With r²SCAN on r²SCAN+rVV10 geometries, we obtain for a C atom (in CHO2; bonded to H and 2 O) of reacted HCOOH (split into CHO2 (on Hf) and H (on O)) on bare monoclinic HfO2(001) (coverage 0.95 per nm²) (remark: the surface is metastable, as it has a lower form; other products may be lower; less sure, as electrons probably drifted into a level that the hole pulls down) a Bader charge of C with the core hole (hole charge included) of 0.55 e and a change in adsorbate Bader electron population from the ground state to the core-hole state (overestimates electron transfer) of 0.40. With r²SCAN on r²SCAN+rVV10 geometries, we obtain for a C atom (bonded to N and 2 C; one of 2 alike) of intact adsorbed benzotriazole on p(2×2) asymmetric-dimer reconstruction of clean Ge(100) (coverage 0.78 per nm²) a ground-state q$_{Bader}$(C) of 0.40 e and a max–min spread in initial-state C 1s chemical shifts among like atoms of 0.27 eV. Calculations on a C atom (in C9H17N2Zr; bonded to 3 H and N; one of 4 alike) of the adsorbed product of the step O-H* + ZrCp(NMe2)3 → O-Zr(C5H5)(NMe2)2* + HNMe2 on amorphous Ta2O5 with 4.7 OH per nm² (coverage 0.79 per nm²) with r²SCAN on r²SCAN+rVV10 geometries (remark: one small patch, and a learned potential made the glass; the surface is metastable, as it has a lower form; the product may have lower forms) yield a ground-state q$_{Bader}$(C) of 0.36 e, a Bader charge of C with the core hole (hole charge included) of -0.74 e, a change in adsorbate Bader electron population from the ground state to the core-hole state (overestimates electron transfer) of 0.09 and a max–min spread in initial-state C 1s chemical shifts among like atoms of 0.36 eV. With r²SCAN on r²SCAN+rVV10 geometries, we obtain for a C atom (in C7H9O3Ru; bonded to 3 H and C) of the adsorbed product of the step O-Ru(EtCp)* + O3 → O-Ru(EtCpO3)* (earlier: Ru(EtCp)(dmpd) binds at O-H and loses dmpd as Hdmpd; dmpd = 2,4-dimethylpentadienyl) on α-cristobalite SiO2(101) with 4.9 single silanols per nm² (coverage 0.61 per nm²) (remark: the product may have lower forms) a ground-state q$_{Bader}$(C) of 0.06 e, a Bader charge of C with the core hole (hole charge included) of -1.11 e and a change in adsorbate Bader electron population from the ground state to the core-hole state (overestimates electron transfer) of 0.07. Calculations on a C atom (in C5H5; bonded to H and 2 C; C-C 1.36 to 1.47 Å; one of 2 alike) of the adsorbed product of the step MgCp2 → Mg(C5H5)* + C5H5* on p(2×2) asymmetric-dimer reconstruction of clean Si(100) (coverage 0.85 per nm²) with r²SCAN on r²SCAN+rVV10 geometries (remark: the product may have lower forms) yield a ground-state q$_{Bader}$(C) of -0.02 e. With r²SCAN on r²SCAN+rVV10 geometries, we obtain for a C atom (in C2H6Al; bonded to 3 H and Al) of reacted AlHMe2 (split into C2H6Al (on Si and Ti) and H (on Si and Ti)) on bare TiSi$_{2}$ (001) substrate (C54 phase) (coverage 0.64 per nm²) (remark: the thin slab distorts; the surface is metastable, as it has a lower form; other products may be lower) a ground-state q$_{Bader}$(C) of -0.73 e, a Bader charge of C with the core hole (hole charge included) of -1.36 e and a change in adsorbate Bader electron population from the ground state to the core-hole state (overestimates electron transfer) of 0.43. Calculations on a C atom (in C3H5O2; bonded to 3 H and C) of reacted EtCOOH (split into C3H5O2 (on Zr) and H (on O)) on clean ($\bar{1}$11)-oriented monoclinic ZrO$_{2}$ surface (coverage 0.75 per nm²) with r²SCAN on r²SCAN+rVV10 geometries (remark: other products may be lower) yield a ground-state q$_{Bader}$(C) of 0.04 e, a Bader charge of C with the core hole (hole charge included) of -1.10 e and a change in adsorbate Bader electron population from the ground state to the core-hole state (overestimates electron transfer) of 0.11. Calculations on a C atom (in C2H5; bonded to 3 H and C) of reacted ZnEt2 (split into C2H5Zn (on N) and C2H5 (on Si)) on bare β-Si3N4(10-10) (coverage 0.76 per nm²) with r²SCAN on r²SCAN+rVV10 geometries (remark: other products may be lower) yield a ground-state q$_{Bader}$(C) of -0.01 e, a Bader charge of C with the core hole (hole charge included) of -1.12 e and a change in adsorbate Bader electron population from the ground state to the core-hole state (overestimates electron transfer) of 0.15. Calculations on a C atom (in C5H7O2; bonded to H and 2 C) of the adsorbed product of the step Cu(acac)2 → Cu(acac)* + acac* on uncovered (111) face of aluminum (coverage 0.91 per nm²) with r²SCAN on r²SCAN+rVV10 geometries (remark: the product may have lower forms) yield a ground-state q$_{Bader}$(C) of 0.08 e, a Bader charge of C with the core hole (hole charge included) of -1.27 e and a change in adsorbate Bader electron population from the ground state to the core-hole state (overestimates electron transfer) of 0.89. With r2SCAN, we obtain for a carbon interstitial in HfB$_{2}$ (hafnium diboride) (space group P6/mmm) (most stable site, C next to 2 B) a partial charge on carbon from Bader analysis of -2.52 e and a C Bader volume of 10.5 Å^3. With r²SCAN on r²SCAN+rVV10 geometries, we obtain for a C atom (in C10H14InO4; bonded to 3 H and C; one of 4 alike) of the adsorbed product of the step O-H* + In(acac)3 → O-In(acac)2* + Hacac on hydroxylated wurtzite ZnO(0001), with 5.6 bridging OH per nm² (coverage 0.92 per nm²) (remark: the slab has an unscreened polarization field; the product may have lower forms) a ground-state q$_{Bader}$(C) of 0.01 e, a Bader charge of C with the core hole (hole charge included) of -1.08 e, a change in adsorbate Bader electron population from the ground state to the core-hole state (overestimates electron transfer) of 0.12 and a max–min spread in initial-state C 1s chemical shifts among like atoms of 0.13 eV. With r²SCAN on r²SCAN+rVV10 geometries, we obtain for a C atom (in C2H5Zn; bonded to 3 H and C) of the adsorbed product of the step ZnEt2 → ZnEt* + Et* on uncovered (110) face of copper (coverage 0.93 per nm²) (remark: the product may have lower forms) a ground-state q$_{Bader}$(C) of 0.06 e, a Bader charge of C with the core hole (hole charge included) of -1.09 e and a change in adsorbate Bader electron population from the ground state to the core-hole state (overestimates electron transfer) of 0.54.